Calculated properties

t-ZrO₂ (101) slab in vacuum (P42/nmc, 5 cation layers), indexed on a 3.6 × 3.6 × 5.2 Å cell, with 1 HF taken up on each face per 45 Å² cell by one-shot HSE06 on r2SCAN+rVV10 orbitals and geometries (remark: not checked against measurements; sensitive to the arrangement of H; the k-mesh can miss a band edge) → electron affinity E_vac − E_C (bulk E_C, avg. of both faces) 2.75 eV
Pca2_1 HfO₂ (111) slab in vacuum (3 cation layers), polar axis c, with 4 H2O taken up on each face and 1 × (H⁺ taken off on the positive face and H⁺ added on the negative face) per 45 Å² cell by r2SCAN+rVV10 (remark: not checked against measurements; some molecules are loosely bound and turn easily; sensitive to the arrangement of H; the k-mesh can miss a band edge) → EA (bulk band edge, positive polar face) 1.22 eV, electron affinity (EA) based on the bulk conduction band edge, on the face with negative polarisation charge 0.34 eV
unsupported 8-cation-layer Hf₀.₅Zr₀.₅O₂ (110) slab cleaved from the monoclinic P21/c phase, Hf and Zr in alternate planes, with 3 × (O replaced by 2 F) on each face per 38 Å² cell by one-shot HSE06 on r2SCAN+rVV10 orbitals and geometries (remark: not checked against measurements; the k-mesh can miss a band edge) → electron affinity E_ea of the termination with the higher vacuum energy, using the bulk conduction band edge 5.12 eV, electron affinity E_vac − E_C (bulk E_C, lower of the two faces' vacuum levels) 4.95 eV